4H-silicon carbide (P63mc, hexagonal), Be incorporated on the Si sublattice complexed with Mg incorporated on the Si sublattice (Be_Si–Mg_Si), kk configuration on Si sites, total magnetic moment 0 μ_B for q = -2 and 1 μ_B for q = -3, metastable configuration for q = -3 by HISS (remark: the spin is unsure; a lower electronic state was found; the pair isn't bound at some charges; such values missed their lab check) → vertical photoluminescence energy for electron capture at charge -2 1.05 eV, E_abs for electron photoemission to the conduction band from q = -3 (vertical) 2.58 eV, photon energy of vertical emission on hole capture at charge -3, if radiative 1.10 eV, vertical photoionisation energy for hole release from charge state -2 2.64 eV
C (Fd-3m), Se on C's site, net spin 1 μB at charge +1 and 0 μB at charge 0 by DD-r2SCAN (remark: such values missed their lab check) → vertical photoluminescence energy for electron capture at charge +1 1.10 eV, E_abs for electron photoemission to the conduction band from q = 0 (vertical) 1.92 eV, photon energy of vertical emission on hole capture at charge 0, if radiative 3.67 eV, vertical photoionisation energy for hole release from charge state +1 4.48 eV
monoclinic hafnium oxide (P21/c, monoclinic), C incorporated on the O sublattice complexed with Sn incorporated on the Hf sublattice (C_O–Sn_Hf), O site in a shell of 4 Hf, mean radius 2.20 Å, charge states -1 and -2 with net moments of 1 μB and 0 μB respectively by DFT-r2SCAN (remark: one charge is never the lowest (negative U); the host also self-traps holes; such energies were too low in their lab check) → photon energy of vertical emission on hole capture at charge -2, if radiative 1.40 eV, vertical photoionisation energy for hole release from charge state -1 3.25 eV
tetragonal rutile tin dioxide, Al incorporated on the Sn sublattice (Al_Sn), spin-polarized, total moment 2 μB at charge state +1 and 1 μB at charge state 0 by DFT-HSE06 (remark: such energies were too low in their lab check) → vertical photoluminescence energy for electron capture at charge +1 1.47 eV, vertical photoionisation energy for hole release from charge state +1 1.39 eV